Simulation summary

1. GaTh in Cmcm, No. 63: DFT (PBEsol) bulk modulus 85 GPa
2. CuCo in R-3m, No. 166: SevenNet-l3i5 (machine-learned potential) bulk modulus 201 GPa
3. NiPd in Imma, No. 74: SevenNet-l3i5 (machine-learned potential) bulk modulus 168 GPa
4. rocksalt HfC in Fm-3m, No. 225: MACE-MPA-0 (machine-learned potential) bulk modulus 288 GPa; vs measured: bulk modulus = 241 GPa (298 K)
5. Al2CoIr in P4/mmm, No. 123: DFT-LDA bulk modulus 232 GPa
6. half-Heusler NiHfSi: DFT (PBEsol) bulk modulus 168 GPa
7. MgY in Pm-3m, No. 221, using the YZn cell parameters: PET-OMAD-S (machine-learned potential) bulk modulus 79 GPa
8. α-CdSO4: SevenNet-l3i5 (machine-learned potential) bulk modulus 53 GPa
9. HgCd2MgS4 in Cm, No. 8: SevenNet-l3i5+D3(BJ) (machine-learned potential) bulk modulus 56 GPa
10. AlZr in P4/mmm, No. 123: PET-MAD-S 1.6 (machine-learned potential) bulk modulus 104 GPa
11. rock-salt VN in Fm-3m, on the lattice of TiN: revPBE (remark: doubtful: the cell's symmetry or starting geometry may have kept it from a lower structure) bulk modulus 196 GPa; vs measured: VN (B1, Fm-3m): bulk modulus = 268 GPa (film on MgO substrate, may not reflect bulk value)
12. NaAgO in P4/mmm, No. 123: DFT (PBE) bulk modulus 52 GPa
13. Al5Ni in C2/m, No. 12: EAM (force field) bulk modulus 98 GPa
14. SnOS in P213, No. 198: DFT (PBEsol) bulk modulus 108 GPa
15. SnNiRe2 in Ama2, No. 40: PET-OMat-S (machine-learned potential) bulk modulus 208 GPa
16. RuLaCa2O6 in R-3, No. 148: MACE-MPA-0 (machine-learned potential) (remark: not the ground state) bulk modulus 118 GPa
17. MnPbI4 in R-3m, No. 166, using the PbCdI4 cell parameters: PBE+D3(BJ) bulk modulus 12 GPa
18. PtCoRuSi6 in Imm2, No. 44: PET-OMat-S (machine-learned potential) (remark: doubtful: it relaxed to a cell whose proportions differ from the given one's by over 8%) bulk modulus 149 GPa
19. CuAl5 in P-3m1: PET-MAD-S 1.6 (machine-learned potential) bulk modulus 91 GPa
20. rutile SnO2: rigid-ion Morse (force field) bulk modulus 214 GPa; vs measured: bulk modulus = 212.3 GPa (rutile)
21. AlGaBN3 in P3m1, No. 156: PET-OMAD-S (machine-learned potential) bulk modulus 221 GPa
22. TiGeO4 in Cmmm, No. 65: DFT (PBE) bulk modulus 204 GPa
23. GaScN2 in P3m1, No. 156, using the InGaN2 cell parameters: PET-MAD-S 1.6 (machine-learned potential) bulk modulus 130 GPa
24. ScYN2 in P-3m1, No. 164: PET-OMat-S (machine-learned potential) bulk modulus 171 GPa
25. Al, initial symmetry I4/mmm: revPBE+D3(BJ) bulk modulus 94 GPa; vs measured: bulk modulus = 70 GPa
26. GaAgSr2O4 in P4/mmm, No. 123: MACE-MPA-0 (machine-learned potential) bulk modulus 88 GPa
27. CSi3 in P-4m2: DFT (r2SCAN) bulk modulus 132 GPa
28. ZnLi3 in Fm-3m, No. 225: DFT-LDA bulk modulus 29 GPa
29. Hg2Mg2Se3Te in P3m1, No. 156: PET-MAD-S 1.6 (machine-learned potential) bulk modulus 44 GPa
30. AlInB2N4 in R3m, No. 160: PET-OMAD-S (machine-learned potential) bulk modulus 216 GPa
31. Ta2GeSi3 in C2: SevenNet-0 (machine-learned potential) bulk modulus 161 GPa
32. BaNa4S2Cl2 in P4/mmm, No. 123: PET-MAD-S 1.6 (machine-learned potential) bulk modulus 23 GPa